Calculated properties

1. AgCuO2 in P21/c, (001) surface, 4.8 Å film: MACE-MPA-0 (machine-learned potential) surface energy σ 0.7 J/m2
2. cotunnite PbCl2 in Pnma, (001) surface, 5.0 Å film: LDA IP 7.3 eV
3. tetragonal Ni₈Ti in I4/mmm, (100) face, film thickness 7.4 Å: PBEsol surface energy σ 2.9 J/m2
4. gamma-MoC in P-6m2, Sn substituting for Mo, 1 in 18: r2SCAN+SOC density of states N(E) averaged over approximately EF ± 0.4 eV 0.277 states/eV per atom
5. TaRh in P2/m: r2SCAN+SOC mean atomic volume 16 Å³/atom
6. monoclinic GeMoO₅Sr in C2/c: PBEsol (remark: doubtful: the moment doesn't fit the electron count, so bands are partly filled on this k-mesh) largest on-site spin moment 0.927 Bohr magnetons
7. tetragonal Hf₂MoRu in P4/mmm, (110) face, film thickness 4.6 Å: r2SCAN surface energy σ 2.3 J/m2
8. tetragonal CoRh in P4mm: PET-OMat-S (machine-learned potential) lowest optical phonon frequency at Γ (imaginary shown as negative) 97.54 cm^-1
9. monoclinic La₂NiO₆Ru in P2₁/c, Sb incorporated on the Ni sublattice (Sb_Ni), 1 of 4 replaced: PBEsol substitution energy 0.0 eV
10. monoclinic C₄Hf₂NbTi in P2/m, neutral Hf-on-Nb antisite (Hf_Nb), 32-atom host supercell: PBEsol density of states N(E) averaged over approximately EF ± 0.4 eV 0.214 states/eV per atom
11. hexagonal Mo₂Te₆W in P-6m2, neutral Te-site vacancy (V_Te) (site 2 of 3), 36-atom host supercell: r2SCAN+rVV10 average outward displacement of the defect's nearest neighbors -0.102 Å, maximum host-atom displacement 0.103 Å
12. SrAuCuGe2 in I-4m2, (100) surface, 4.3 Å film: r2SCAN mean nearest-neighbour (NN) spacing 2.603 Å, film thickness (nucleus to nucleus) 2.575 Å, shortest interatomic distance d_min 2.488 Å